Simulation summary

Task: estimate the B3LYP result for Zn$_{8}$In$_{7}$GeP$_{8}$S$_{8}$ (R3m) (remark: the magnetic order is undecided).
Answer: largest atomic magnetic moment 0.15 μB and μ_0M_s 0.01 T

Q: What does r²SCAN+rVV10 give for the (11-1) face of NaSi (sodium monosilicide) (C2/c)?
A: The surface formation energy is 0.41 J/m2.

Q: What does r²SCAN+rVV10 give for Ba3CaTi4O12 (I4mm)?
A: The heat of formation is -3.47 eV per atom.

Q: What does r²SCAN give for HgBiSb (P3m1)?
A: The cell volume per atom is 31.9 Å^3/atom.

Task: estimate the a fit to the RPA's screening (on r²SCAN's bands) result for MgZnS$_{2}$ (P-4m2).
Answer: screening wave vector 1.23 Å⁻¹

Q: What does r²SCAN give for DyGa (Cmcm) (remark: 4f levels left out)?
A: The calculated energy band gap is 0.00 eV.

Task: estimate the r²SCAN, against HSE06's band edges result for a Ni$_\text{i}$ center in Al$_{2}$CTe (I-42d).
Answer: donor energy level below the bottom of the conduction band 0.57 eV and depth of the deepest CTL from the closest band edge 0.57 eV

Q: What does G0W0 with spin-orbit coupling give for YSc$_{3}$O$_{6}$ (P2$_{1}$/m)?
A: The calculated energy band gap is 4.90 eV.